Simulation summary

At the r2SCAN+rVV10 level, rock-salt rubidium chloride (Fm-3m) shows a static permittivity of 5. Experiment gives it a static permittivity of 4.92 (NaCl type).
According to r2SCAN+D3, cubic boron monoarsenide has a static permittivity of 9.
At the r2SCANh level, monoclinic neodymium dititanate (P21) shows a static permittivity of 35. Measurements on it find a static permittivity of 36 (ceramic, microwave).
According to r2SCAN+D3, BaTe4O9 (C2/c) has a static permittivity of 18. Experimentally, BaTe4O9 (phase not stated) has a static permittivity of 17.5 (ceramic, microwave frequency (GHz)).
At the revPBE level, BiCu3O2(SeO3)2Cl francisite shows a static permittivity of 22.
According to DFT (LDA), BaNd2ZnO5 (I4/mcm) has a static permittivity of 23. In experiments on BaNd2ZnO5 (I4/mcm), the static permittivity is 22.6 (ceramic, at 8.9 GHz).
At the revPBE level, alpha-germanium(II) selenide (remark: it relaxed far from the starting structure) shows a static permittivity of 11.